Formula & Space group & System & Theory & Remark & Result \\
\hline
AgAlSiTe4 & I-4 & holes & HSE06+SOC & - & maximum S²σ/τ at 300 K 10 ×10¹⁰ W/(m K² s); maximum S²σ/τ at 600 K 30 ×10¹⁰ W/(m K² s); maximum S²σ/τ at 900 K 44 ×10¹⁰ W/(m K² s) \\
CdI2-type tin(IV) selenide & - & Se 3d5/2 & HSE06 hybrid DFT & - & EB referred to the valence-band maximum (VBM) 52.07 eV \\
lead tellurite & P41 & electron transport & r2SCAN+SOC & - & Seebeck coefficient (1e+18 cm⁻³ doping, 900 K) -728 μV K⁻¹; Seebeck coefficient (1e+19 cm⁻³ doping, 900 K) -529 μV K⁻¹; Seebeck coefficient (1e+20 cm⁻³ doping, 900 K) -332 μV K⁻¹; Seebeck coefficient (1e+21 cm⁻³ doping, 900 K) -145 μV K⁻¹ \\
Bi3AsSe3 & P21/m & - & r2SCAN+SOC & The undoped crystal's own electrons and holes change the coefficient by 10 μV/K or more up to 10¹⁹ per cm³ at 300 K, up to 10²⁰ at 600 K and up to 10²⁰ at 900 K, and the second set's often at heavier doping and lower temperature too. Those values, of which some even have their sign reversed, hang on the gap, and on giving electrons and holes the same relaxation time. r2SCAN usually makes a gap too narrow. HSE06 gives these bands a gap of 0.04 eV & intrinsic σ/τ at 300 K 0.90 ×10¹⁸ per Ω m s; intrinsic σ/τ at 600 K 3.9 ×10¹⁸ per Ω m s; intrinsic σ/τ at 900 K 8.7 ×10¹⁸ per Ω m s \\
mercury cadmium selenide (HgCd2Se3) & Cc & - & r2SCAN+rVV10 and r2SCAN & - & frequency of the strongest IR mode 154 cm^-1; intensity of the strongest IR band 307 km/mol; total infrared absorption intensity 1076 km/mol; largest ωLO among the polar modes 199 cm^-1 \\
PbC4NH5S2 & P-1 & electron transport & r2SCAN+SOC & - & Seebeck coefficient (1e+18 cm⁻³ doping, 600 K) -714 μV K⁻¹; Seebeck coefficient (1e+19 cm⁻³ doping, 600 K) -516 μV K⁻¹; Seebeck coefficient (1e+20 cm⁻³ doping, 600 K) -318 μV K⁻¹; Seebeck coefficient (1e+21 cm⁻³ doping, 600 K) -123 μV K⁻¹ \\
copper gallium sulfide (CuGa5S8) & P-42m & - & r2SCAN meta-GGA & - & vibrational free energy at 50 K 42 meV/atom; vibrational free energy at 100 K 39 meV/atom; vibrational free energy at 200 K 24 meV/atom; vibrational free energy at 298 K -1 meV/atom; vibrational free energy at 600 K -117 meV/atom; vibrational free energy at 1000 K -330 meV/atom \\
beta-disodium disulfide & - & - & r2SCAN meta-GGA & - & frequency of the strongest IR mode 231 cm^-1; intensity of the strongest IR band 236 km/mol; total infrared absorption intensity 494 km/mol; largest ωLO among the polar modes 280 cm^-1 \\
YSb3O9 & P21/m & - & r2SCAN meta-GGA & - & 1D u_rms(Y) at 298 K 0.063 Å; 1D u_rms(Sb) at 298 K 0.052 Å; 1D u_rms(O) at 298 K 0.075 Å \\
Sm4O4Se3 & Amm2 & - & r2SCAN meta-GGA & - & αe 1.37; conduction-band polaron binding energy 50 meV; electron effective mass including polaronic renormalisation 0.35 m₀; hole Fröhlich coupling constant 1.86; hole polaron stabilization energy 63 meV; polaron-renormalised hole mass 1.2 m₀ \\
SrCaZnSbAs & Cmc21 & at 300 K & r2SCAN+rVV10 & - & frequency at 50% cumulative lattice thermal conductivity 41 cm^-1; frequency at 90% cumulative lattice thermal conductivity 126 cm^-1 \\
Sr2Zn3(PO4)2(TeO3)2 & P21/c & hole-type charge carriers & r2SCAN+SOC & The holes are so heavy that they may hop rather than move in bands, which the calculation assumes & Seebeck coefficient (1e+18 cm⁻³ doping, 300 K) 765 μV K⁻¹; Seebeck coefficient (1e+19 cm⁻³ doping, 300 K) 566 μV K⁻¹; Seebeck coefficient (1e+20 cm⁻³ doping, 300 K) 367 μV K⁻¹; Seebeck coefficient (1e+21 cm⁻³ doping, 300 K) 163 μV K⁻¹ \\